First-principles data

We ran SevenNet-l3i5 (machine-learned potential) on NbPd8 in I4/mmm and found that its Hill-averaged shear modulus G_H is 53.45 GPa, its isotropic Young's modulus in the Voigt–Reuss–Hill (VRH) scheme is 146.4 GPa, its single-crystal elastic constant C11 is 267.0 GPa, its single-crystal elastic constant C12 is 118.8 GPa, its single-crystal elastic constant C13 is 167.6 GPa and its single-crystal elastic constant C33 is 242.7 GPa.